Simulation summary

Calculations on V3KO5 (space group P21) with r2SCAN+U yield a volume of 12.0 Å³ per atom.
Calculations on SnCuEr (space group F-43m) with DFT-PBE yield a formation energy of -0.59 eV per atom.
Calculations on LaLiK2P2 (space group P-4m2) with DFT (r2SCAN) yield a theoretical least direct gap of 2.07 eV.
Calculations on Zn2Cu3Ca4P5 (space group P63/mmc) with DFT (r2SCAN) yield a formation energy of -0.94 eV per atom.
With r2SCAN+D4, we obtain for P4Se4 (space group C2/c) a net magnetic moment of 0.00 μB per atom.
With DFT-PBE, we obtain for Ga2V3B4 (space group P-6m2) a net magnetic moment of 0.00 μB per atom.
Calculations on TaZnO3F (space group P21) with G0W0@r2SCAN (with r2SCAN's spin-orbit coupling added) yield a theoretical least direct gap by G0W0 with spin-orbit coupling of 5.76 eV and a theoretical excess of the least direct gap over the band gap by G0W0 with spin-orbit coupling of 0.00 eV.
With hybrid DFT (HSE06), we obtain for KNa5O3 (space group P3m1) a theoretical band gap of 2.62 eV.
Calculations on GaLiO2 (space group P41212) with hybrid DFT (HSE06) yield a theoretical least direct gap of 5.12 eV. When GaLiO2 (orthorhombic, Pna21) is measured, the band gap is 5.6 eV.
With r2SCAN+rVV10, we obtain for PbBaRa (space group Pnma) a formation energy of -0.69 eV per atom.
With hybrid DFT (HSE06), we obtain for Ba2CuZn2Sb3 (space group P63/mmc) a net magnetic moment of 0.00 μB per atom.
With DFT (r2SCAN), we obtain for Mn2CoF6 (space group P-31m) a density of 4.30 g/cm³ and a cohesive energy of 4.45 eV/atom.